DFT results

dimerized Si(100)-(2×1) with one terminal Si-F bond per dimer atom, etch step F2(g) → F (on a further Si and a further Si) + F (on the site's own Si), with the surface's Si-Si parted (the first reaction of F2 near the Si-Si dimer bond of (*Si)2(*SiF)SiF; biaxially strained by +2%), 1.23 nm² slab model by r2SCAN+rVV10 (remark: not checked against measurements) => ΔE_ads prior to reaction (< 0 when bound) -0.15 eV, ΔE (separated reactants → product) -6.77 eV
an O vacancy holding one H in amorphous Ga2O3, Fermi level at the conduction band minimum, against ½O2 and ½H2 by HISS (remark: a learned potential made the glass; not checked against measurements) => standard deviation of the site-dependent formation energy for the charge state q = +1 0.47 eV, standard deviation of the site-dependent formation energy for the charge state q = -1 0.45 eV
interstitial O in a-InGaZnO4 at a reduced density of 5.53 g/cm³, at a site where it rests at charge 0 as a peroxide ion, with O bonded to Ga at 1.86 Å, and O bonded to Zn at 2.12 Å, Zn at 2.14 Å, In at 2.22 Å, Fermi level at the conduction band minimum, against ½O2 by HSE06 (relaxed in HSE06) (remark: a learned potential made the glass; not checked against measurements, and a related check on crystals missed; one site in one model; the glass itself moved as HSE06 relaxed it) => E^f (q = 0) 0.74 eV, E^f (q = -2) -0.65 eV
the reaction SiBr2Cl2* → SiBrCl2* + Br* on Si-terminated TiSi(210) (axes b < c < a) by harmonic transition-state theory on RPBE//rev-vdW-DF2 (remark: the saddle is mainly another motion than the bond's breaking) => log10 of the reverse rate constant in s⁻¹ at 300 °C, per site at unit coverages -2.7, log10 of the fraction of gas-phase collisions with the surface that lead to reaction at 300 °C -9.1
gaseous CuF(OH)⁺, triplet, cation of: fluoro(hydroxo)copper by ωB97X-D3(BJ) (remark: a ground state's spin is unsure) => harmonic normal-mode frequency no. 1 of 6 counted from the lowest 144 cm-1, harmonic normal-mode frequency no. 2 of 6 counted from the lowest 148 cm-1, harmonic normal-mode frequency no. 3 of 6 counted from the lowest 379 cm-1, harmonic normal-mode frequency no. 4 of 6 counted from the lowest 624 cm-1, harmonic normal-mode frequency no. 5 of 6 counted from the lowest 752 cm-1, harmonic normal-mode frequency no. 6 of 6 counted from the lowest 3617 cm-1
gaseous tricarbonyl(2,3-dimethylbutadiene)ruthenium (Ru(dmbd)(CO)3), C atom (bonded to 3 C and Ru; one of 2 alike), isolated-molecule calculation by RPBE ΔSCF on r2SCAN+rVV10 geometries (remark: its lab check passed, but lacked some of these elements) => C 1s XPS binding energy on the vacuum scale with single-line experimental calibration 290.89 eV, shift in C 1s core ionisation energy relative to carbon attached to 4 H in CH4 gas 0.05 eV
gas-phase reaction Ti(C5Me5)(NEtMe)3 → Ti(C5Me5)(NEtMe)2 + NEtMe by r2SCAN-D4//PBE0-D3(BJ) (remark: not checked against measurements) => ΔH_diss(298 K) of the bond 259.7 kJ mol⁻¹
3C-SiC (No. 216), Fe_C, neutral, Fe relaxed off-center, resembling a vacancy-interstitial pair by HSE06 (partly with r2SCAN force constants) + T-matrix and Boltzmann transport (remark: the same calculation in r2SCAN missed its lab check; may not be converged in the phonon mesh; rough, as it's largely extrapolated to long waves; from a small supercell, whose images affect the defect strongly) => κ_L at 300 K with 1 × 10²¹ defects/cm³ 66.9 W/m·K
P at the Rh(111)/TiN(111) coincidence interface with N-terminated TiN, one impurity atom per 1.00 nm², near-coincidence match of 16:13 surface cells, in-plane rotation 13.9°, misfit accommodated by straining TiN -0.4% and -0.4% by GGA-PBEsol (remark: not checked against measurements; an idealized interface, with no sites tried inside the TiN) => lowest segregation energy, referenced to a substitutional site in bulk Rh (negative values favour segregation) -0.56 eV
hydroxylated α-cristobalite SiO2(101) (single silanols, 4.9 OH/nm²), surface O atom (bonded to H and Si, and to In of the adsorbate; 0.1 Å above the adsorbate-free surface's top heavy atom) beside the adsorbed product of the step In-O-H* + Hf(NMe2)4 → In-O-Hf(NMe2)3* + HNMe2 (earlier: InMe3 binds at O-H and loses Me as CH4, then H2O replaces the grafted group's Me with OH, releasing CH4 (twice)), coverage 0.61 × 10¹⁴ cm⁻² by r2SCAN on r2SCAN+rVV10 geometries (remark: the product may have lower forms) => O Bader charge (ground state) -1.48 e, O Bader charge (core-hole state, incl. hole charge) -0.90 e
SiON wet-etch step in which H3PO4 cleaves the Si-N bond of the model cluster Si(OSiH3)(NH2)2-NHSiH3 in water, 3 additional explicit water molecules, 1 M etchant, associative mechanism by ωB97M-V/SMD//B3LYP-D4 (remark: this method missed its lab check; probably overstates the barrier, as another protonated group would leave first; ωB97M-V's Si-N barriers are far below those from measured etch rates) => gas-phase ΔE_el part of the activation Gibbs energy at 25 °C 102.7 kJ mol⁻¹, continuum solvation correction ΔΔG_solv to the free-energy barrier at 25 °C -62.7 kJ mol⁻¹, zero-point vibrational energy (ZPVE) contribution to the Gibbs energy of activation at 25 °C -2.4 kJ mol⁻¹, thermal contribution to the activation enthalpy (excluding zero-point energy) at 25 °C -5.7 kJ mol⁻¹, activation entropy term −TΔS‡ at 25 °C 12.4 kJ mol⁻¹
Si-N bond breaking in silicon nitride (modeled by the cluster Si(NHSiH3)2(OH)-NHSiH3) by H2O with assistance from 1,2-ethanediamine in aqueous solution, 3 additional explicit water molecules, 1 M etchant, associative mechanism by r2SCAN-D4/SMD//B3LYP-D4 (remark: this method missed its lab check) => reactant-complex free energy at 25 °C, referenced to the free reactants 6.0 kJ mol⁻¹, Gibbs free energy change at 25 °C from the separated reactants to transition state 1 (Si-O bond-forming step) 60.0 kJ mol⁻¹, Gibbs free energy of the first intermediate (adduct) relative to the separated reactants at 25 °C 49.7 kJ mol⁻¹, second-intermediate free energy referenced to the free reactants (adduct, 25 °C) 39.5 kJ mol⁻¹, relative Gibbs energy of the third transition state (hydrogen transfer, 25 °C, separated reactants = 0) 52.2 kJ mol⁻¹, relative Gibbs energy of intermediate 3 (adduct, 25 °C, separated reactants = 0) 26.0 kJ mol⁻¹
uncovered (111) face of iridium, Cl atom (bonded to Ti) of intact adsorbed TiCl4, coverage 0.98 × 10¹⁴ cm⁻² by PBEsol ΔSCF on r2SCAN+rVV10 geometries (remark: not checked against measurements) => Cl 2p3/2 core-level shift (CLS) from Cl bound to Ti in gas-phase TiCl4 after conversion to the vacuum scale by adding the adsorbate-free surface's work function -2.57 eV
amorphous Si3N4 with 4.3×10¹⁴ cm⁻² NH2 and 4.3×10¹⁴ cm⁻² NH, reaction Mo(cht)(CO)3 → Mo(cht)(CO)2* + CO (Mo(cht)(CO)3 = tricarbonyl(cycloheptatriene)molybdenum) at a full inhibitor layer of acetic acid (bound by AcOH + NH2* → C2H3O2* + NH3; 4.3 per nm²), less one molecule per cell,, 1.16 nm² supercell, gas pressure 10 Pa by transition-state theory on optB88-vdW//r2SCAN+rVV10 (remark: not checked against measurements; its edge-sharing tetrahedra may be unusually reactive; one patch of a glass that a learned potential made; the slab has a lower form; with estimated vibrations) => lg(k/s⁻¹) for the reaction starting from the adsorbed state, 250 °C -3.7
the reaction AlBrCl2* → AlBrCl* + Cl* on Al-terminated γ-TiAl(110) by RPBE//rev-vdW-DF2 => activation barrier relative to the adsorbed reactant 0.21 eV, transition-state energy relative to the gas-phase reactant -1.03 eV
hydroxylated (-111) surface of monoclinic HfO2 with 2.3 terminal OH/nm² and 2.3 bridging OH/nm², band of the bend of OH bonded to Hf (one mode per cell) at the reacting site before the step O-H* + SiMe3Cl → O-SiMe3* + HCl, A_cell = 1.3 nm² by GGA-PBEsol (remark: not checked against measurements; rough, from few k-points) => IR intensity per cell summed over both in-plane directions 86 km/mol
gas-phase reaction PH2(iPr) → PH3 + propene by ωB97M-V//PBE0-D3(BJ) (remark: not checked against measurements) => molar enthalpy of reaction, Δ_rH_m, at 298 K 91.0 kJ mol⁻¹, Gibbs free energy change of the reaction at 298 K and 1 bar 46 kJ mol⁻¹, Gibbs free energy change of the reaction at 500 K and 1 bar 15 kJ mol⁻¹, Gibbs free energy change of the reaction at 700 K and 1 bar -15 kJ mol⁻¹
the aqueous cleavage of the Si-O bond of Si(OH)2-O in the ring Si(OH)2O(SiH2O) (a cluster model of strained SiO2) by HF with H3O⁺, 3 further explicit waters, etchant at 1 mol/L, its parts already together, associative path by LC-ωPBE-D3(BJ)/SMD//B3LYP-D4 (remark: this method missed its lab check; the change with temperature is unreliable) => per-bond log10 TST rate (rate in s⁻¹) for 1 M preassociated etchant at T = 80 °C 5.6
polycrystalline CsCl-type NiAl interconnect with a 1 nm non-conducting liner, trench depth = 2 × width, 295 K, diffuse wall scattering, grains as long as the line is wide by r2SCAN + a Boltzmann-Landauer line model (remark: not checked against measurements; some of the line model's inputs missed their lab checks; the comparison may favor copper; the grain boundaries' resistance may not be converged; the grain boundaries' resistance may depend on the cell) => R/R_Cu for a Cu reference with 2 nm liner at 10 nm trench width 1.33, R/R_Cu for a Cu reference with 2 nm liner at 20 nm trench width 1.97, R/R_Cu for a Cu reference with 2 nm liner at 50 nm trench width 2.54
wurtzite GaN with Sr on 8.33% of the cation sites and Ge on 8.33% of the cation sites, stress-free, one quasi-random Ga40Sr4Ge4N48 cell, single domain by HSE06 (remark: not checked against measurements) => piezoelectric stress constant e33 0.73 C/m2, piezoelectric stress constant e31 -0.31 C/m2, piezoelectric stress constant e15 -0.32 C/m2, effective thin-film piezoelectric coefficient e31,f -0.53 C/m2
CsCl-type LuPd (No. 221) by RPBE => a-axis lattice constant 3.4836 Å [measured: a = 3.415 Å (CsCl type)]
uncovered (111) face of copper, Br atom (bonded to 3 Cu of the surface) of adsorbed atomic Br, coverage 1.14 × 10¹⁴ cm⁻² by RPBE ΔSCF on r2SCAN+rVV10 geometries => Br 3d5/2 BE (vs. E_F, one-point calibration to experiment) 68.85 eV
In-Ga-O in the amorphous phase (In:Ga at. ratio 1:1), O atom (bonded to 2 In and 2 Ga; 3.35 Å from the defect) at interstitial H (charge +1; as a hydroxyl; nearest metals In at 2.7 Å, In at 2.7 Å, In at 2.7 Å, Ga at 3.0 Å and In at 3.3 Å) by LAK on r2SCAN geometries (remark: such values missed their lab check; a learned potential made the glass) => ¹⁷O NMR quadrupolar coupling parameter C_Q -1.15 MHz
Zr-doped Sr4Ti3O10 (Ruddlesden-Popper phase, 1 Ti replaced per 2 formula units), stress-free, space group C2/m, the ideal Ruddlesden-Popper cell's axes a ≤ b, single domain at 0 K and fixed strain by GGA-PBEsol (remark: the same calculation in r2SCAN+rVV10 missed its lab check) => lowest principal static k-value 50.4, middle eigenvalue of the static dielectric tensor 255, static dielectric constant ε_s (largest principal component) 271
MgO (No. 225), nearest-neighbor H_i–H_i pair, charge -1, spin 1/2, about D2h symmetry by PBEsol on HSE06 geometries (remark: this charge is never the stable one) => combined contribution of all hydrogen atoms to the net spin magnetisation 0.62 electrons, combined contribution of all magnesium atoms to the net spin magnetisation 0.10 electrons, combined contribution of all oxygen atoms to the net spin magnetisation 0.29 electrons
gas-phase reaction Cd(NEt2)2 → Cd(NHEt)(NEt2) + C2H4 by ωB97M(2)//PBE0-D3(BJ) (remark: not checked against measurements; a lower saddle may have been missed) => enthalpy of activation, ΔH‡, at T = 298 K for one step 253.3 kJ mol⁻¹
t-ZrO2 (100) slab in vacuum (P42/nmc, 8 cation layers), top and bottom surfaces each with 1 H2O added per 37 Å², Miller indices of the 3.6 × 3.6 × 5.2 Å cell by one-shot HSE06 on r2SCAN+rVV10 orbitals and geometries (remark: not checked against measurements; it may have no barrier to the lower form; only metastable) => relative energy (references: bulk monoclinic P21/c and free H2O, 0 K) 294.5 meV per cation
diamond-cubic Ge, nearest-neighbor Sn_Ge–V_Ge pair, spin-polarized, total moment 1 μB at charge state -1 and 0 μB at charge state -2 by HISS (remark: it has rearranged away from the named sites; depends on the cell's size; such values missed their lab check) => vertical emission energy for radiative capture of an electron by the defect in charge state -1 0.60 eV, vertical absorption energy for exciting an electron from the defect at charge -2 to the conduction band 0.66 eV, E_em^vert (h⁺ capture, initial q = -2) 0.40 eV, vertical excitation energy from the VBM to the defect level, initial charge state -1 0.46 eV
the gas-phase dissociative electron attachment e⁻ + MoO2F2 → MoO2F + F⁻ by B2GP-PLYP-D3(BJ)//ωB97X-D3(BJ) (remark: not checked against measurements) => thermochemical threshold E_th(0 K) 2.34 eV
alpha-Al2O3 (R-3c), interstitial O, charge -1, spin 1/2, about C2 symmetry, nucleus: Al with 6 O at 1.82 to 2.02 Å, 3.95 Å from the atom with the most spin, mean of 2 alike by HSE06 (remark: this charge is never the stable one) => ²⁷Al C_Q -8.79 MHz, EFG asymmetry parameter η 0.30, integrated spin magnetization in the atom's Voronoi volume 0.003 electrons, spin-up minus spin-down s occupation in the atom's PAW sphere 0.001 electrons, site-projected net spin of p character (PAW sphere) 0.002 electrons, d-orbital spin population in the atom's PAW sphere 0.001 electrons
amorphous In-Zn oxide (In:Zn = 1:1), Zn atom (bonded to 4 O at 1.95 to 2.12 Å), defect-free, quenched sample 1 by HSE06 on r2SCAN geometries (remark: such values missed their lab check; a learned potential made the glass; the sign means little, as η is near 1) => ⁶⁷Zn quadrupolar coupling constant C_Q -19.9 MHz
splitting of adsorbed SiCl3I into adsorbed SiCl3 and one iodine adatom on the silicon-terminated (10-11) plane of hexagonal MoSi2 by RPBE//rev-vdW-DF2 (remark: not checked against measurements; the surface itself rearranges) => reaction energy with each species adsorbed separately -0.63 eV